Calculated properties

A two-dimensional crystal of Ge1 Se1 in #166 (1L) was studied in TPSS, where its average electron effective mass equals 0.31 m_e.

The (110) face of As4 La5 S1 in #139 (d_slab = 12.1 Å) was studied in vdW-DF-cx (remark: doubtful: it includes the strain energy of another functional's geometry), where its surface formation energy equals 0.80 J m⁻².

Within vdW-DF-cx, Ti substituting for V in a sheet of V2CdBr6 (1 in 10) (remark: doubtful) is found to have a calculated max. energy gap near E_F of 0.524 eV.

Bi1 P1 S1 in #1 was studied in r²SCAN+rVV10 (remark: doubtful: the cells may differ in a second way, such as a distortion that only some of them made, so their differences needn't come from the stated change), where its mean atomic volume equals 25.4 A^3/atom.

Within DFT (PBEsol), intermetallic MnPd4 in #87 (remark: not the ground state) is found to have a bulk modulus of 181 GPa.

Within HSE06 hybrid DFT, Ca1 Cu2 S4 Si1 in #121 is found to have a calculated max. energy gap near E_F of 3.047 eV and a calculated E_gap (HOMO-LUMO) of 3.047 eV.

intermetallic MnAl4 in #87 was studied in DFT (PBEsol), where its mean atomic volume equals 14.1 A^3/atom.

The (110) face of intermetallic V4WIr5 in #123 (d_slab = 5.8 Å) was studied in DFT (PBEsol), where its E_vac − E_F equals 4.93 eV.